DFT results

Tl2CaMnCl6 [R-3] by r2SCAN+U+rVV10 -> heat of formation -1.78 eV per atom
NaPuF4 [P4/mmm] by r2SCAN meta-GGA -> electron DOS mass mde 18 m_e, NC (300 K) 1.9e+21 cm⁻³, CB1–CB2 separation within the CBM spin channel 0.50 eV, valence-band density-of-states effective mass 25 m_e, valence-band effective DOS at 300 K 3.2e+21 cm⁻³, separation of the two highest valence bands in the VBM spin channel 0.03 eV
MgPt6Sb [P4/mmm] by r2SCAN meta-GGA -> unscreened Drude plasma energy 3.38 eV, first (lowest) plasmon energy 22.82 eV, total solar absorptance of an opaque surface 41 %, luminous transmittance of a 10 nm thick film 12 %, width of the hyperbolic region 0.00 eV, mean interband ε″ (800–2500 nm) 30
SnAgCa2 [No. 225] by r2SCAN meta-GGA -> distance between the nearest calcium and silver atoms 3.25 Å, distance between the nearest calcium and tin atoms 3.25 Å
NaCdGaF6 [P-31c] by r2SCAN meta-GGA -> Vzz at the Na nucleus 0.63 ×10²¹ V/m², Na-site field-gradient asymmetry parameter 0.00, absolute value of the nuclear quadrupole coupling constant of sodium 1.58 MHz, frequency of the uppermost Na NQR line 0.789 MHz, Vzz at the Cd nucleus 1.92 ×10²¹ V/m², Cd-site field-gradient asymmetry parameter 0.00
Hf3CoRh2 [P4/mmm] by r2SCAN meta-GGA -> volume per atom 16.8 Å^3/atom
NbMo2B4 [Immm] by r2SCAN meta-GGA -> ε2^inter(3 eV) 12, ε2^inter(5 eV) 13
IrRuNiBa3O9 [No. 164] by r2SCAN+U -> D(EF) 0.33 per eV per atom
Sc2RhIrGa4 [Amm2] by r2SCAN meta-GGA -> ε2^inter(0.5 eV) 51, ε2^inter(0.75 eV) 36, ε2^inter(1 eV) 28, ε2^inter(1.25 eV) 22, ε2^inter(1.5 eV) 18, ε2^inter(2 eV) 15
Pd2HgCsF8 [No. 2] by r2SCAN meta-GGA -> volume per atom 17.7 Å^3/atom
Rh5MoZr6 [No. 65] by r2SCAN meta-GGA -> ε2^inter(3 eV) 16, ε2^inter(5 eV) 14
Fe2Cr [No. 164] by r2SCAN meta-GGA -> spectral position of the reflectivity minimum 610 nm, R_min at the reflectivity dip 56 %
Sn4Pt4Ba3 [No. 71] by r2SCAN meta-GGA -> ħω_p 3.21 eV, root-mean-square Fermi velocity 4.72 ×10⁵ m/s, λ × ρ0 24.4 ×10⁻¹⁶ Ω m², minimum plasma frequency 1.81 eV, largest intraband plasma frequency 4.00 eV, product of resistivity and electron mean free path along the most favourable axis 16.3 ×10⁻¹⁶ Ω m²
Pt3RhV2 [No. 25] by r2SCAN meta-GGA -> incompressibility 251 GPa
C13H22O4 [No. 2] by HSE06 hybrid DFT -> calculated smallest direct band-gap energy Eg,dir 6.98 eV, calculated Eg (with SOC) 6.86 eV
Na2Ga2GeSe6 [Fdd2] by r2SCAN+rVV10 -> occupation n_4s per Ga atom 1.0, normalized first moment of the occupied Ga 4s projected density of states about the VBM -6.74 eV, occupation n_4p per Ga atom 1.8, occupation n_4s per Ge atom 1.3, normalized first moment of the occupied Ge 4s projected density of states about the VBM -9.30 eV, occupation n_4p per Ge atom 2.2
Zn20Ru2Y [No. 227] by r2SCAN meta-GGA -> incompressibility 106 GPa
SnGa4Te7 [No. 7] by HSE06 hybrid DFT -> calculated smallest direct band-gap energy Eg,dir 1.79 eV, calculated Eg (with SOC) 1.49 eV, calculated smallest same-k valence-to-conduction gap with SOC 1.57 eV
InSbS [No. 8] by r2SCAN+rVV10 shifted to the HSE06 gap -> n(589 nm, E ⊥ ab) 3.68, refractive index at 589 nm for light polarized along b 3.93, refractive index n along [100] at λ = 589 nm 4.31
SnPd4Te5 [No. 12] by r2SCAN+rVV10 -> L* 82, a* value -1, b* coordinate in CIELAB colour space 3, C* 3
CoLi2NaH6 [No. 164] by r2SCAN meta-GGA -> energy separation between the two highest valence bands 0.00 eV
LaI2F [No. 194] by r2SCAN+rVV10 -> electron effective mass 1.70 m_e
BiLa4SbN [No. 63] by r2SCAN+rVV10 -> D(EF) 0.46 per eV per atom
SrBa3Si2 [No. 26] by r2SCAN meta-GGA -> electron DOS mass mde 0.60 m_e, NC (300 K) 1.2e+19 cm⁻³, energy difference between the first and second conduction bands 0.53 eV, effective mass of holes 0.82 m_e, valence-band density-of-states effective mass 1.0 m_e, valence-band effective DOS at 300 K 2.5e+19 cm⁻³